r2SCAN+rVV10 gives W$_{2}$Mo$_{2}$Se$_{3}$Te$_{5}$ (Cm, monoclinic) a cell volume per atom of 24 Å3/atom.
vdW-DF2 predicts that α′-Ag3In (Pm-3m) (+2.4% uniaxial strain along [110]) has a D(E) averaged from about 0.2 eV below to about 0.2 eV above E$_{F}$ of 0.350 states/eV per atom, an average v$_{F}$ of 10.78 10⁵ m/s, a strain energy of 0.179 meV atom⁻¹ and a uniaxial stress σ (positive in tension) of 0.401 GPa.
HSE06 gives AlB$_{2}$ (P6/mmm, hexagonal) (under uniaxial strain of -2% in the [1$\bar{1}$00] direction) a cell volume per atom of 8 Å3/atom.
PBEsol gives Cu$_{5}$Sn (Cmmm, orthorhombic) (in the Ni$_{5}$Sn lattice) a ⟨d$_{NN}$⟩ of 2.482 Å and an average Cu-site bond length (12 nearest neighbors) of 2.545 Å.